When the decomposition of SiH3CH3* to CH3* + SiH3* on Cp-covered Co/Si-terminated CoSi(100) at 1.9 Cp/nm² (1.56 nm² cell) is calculated with rev-vdW-DF2, the r(C···Si) of the scissile bond in the transition structure is 2.41 Å, the modulus of the imaginary harmonic frequency of the transition structure on a rigid slab is 423 cm^-1, the total net Bader charge of the adsorbed species in the TS geometry is -0.11 e and the ΔZPE‡ (forward) is -0.04 eV.
When the elementary step *Si(CH3)3(OC(CF3)(CHC(CF3)(O))) → *Si(CH3)2(OC(CF3)(CHC(CF3)(O))) + *CH3 over Cu(111) is calculated with rev-vdW-DF2, the r(C···Si) of the scissile bond in the transition structure is 2.42 Å, the modulus of the imaginary harmonic frequency of the transition structure on a rigid slab is 141 cm^-1, the total net Bader charge of the adsorbed species in the TS geometry is -0.95 e and the ΔZPE‡ (forward) is -0.05 eV.